Computed values

- alpha-CdSO₄: PBE+D3(BJ) (remark: doubtful: it includes the strain energy of another functional's geometry) enthalpy of formation -1.3 eV per atom; vs experimental value: formation enthalpy -222.22 kcal/mol (291 K)
- CuAlHfTiO₆ [R3, No. 146]: DFT (PBE) (remark: doubtful) CBM effective mass 4.28 mₑ
- ZrRuNiSi₂ [I-4m2, No. 119], (100)-oriented surface, d_slab = 3.8 Å: r2SCAN+rVV10 (remark: doubtful: it includes the strain energy of another functional's geometry) surface energy per unit area 2.4 J/m^2
- SnSi₅ [I-4m2, No. 119]: rSCAN (remark: doubtful: it includes the strain energy of another functional's geometry) enthalpy of formation 0.1 eV per atom
- MoN [P31c], C substituting for N (site 2 of 2), 1 in 16: DFT-LDA length of lattice vector a 5.656 Å, c-axis lattice parameter 5.591 Å, average of the 6 shortest interatomic distances from the doping site 2.137 Å, ΔV_atom/V_atom 0.181 %
- ordered SnS₁.₅Se₀.₅ [Pmc2₁, No. 26], nanosheet, thickness 1 layer: PBE+D3(BJ) energy of cleavage 0.3 J/m^2
- MgCdZnTe₃ [P3m1, No. 156], (11-20)-oriented surface, d_slab = 4.5 Å: HSE06@PBE calculated bandgap 3.0 eV
- CoFe, (100)-cut slab, about 8 Å thick, with ruthenium in place of the outermost iron: DFT-LDA (remark: doubtful) DOS near EF (about ±0.2 eV) 1.300 states/eV per atom, spin polarization near the Fermi level -37.10 %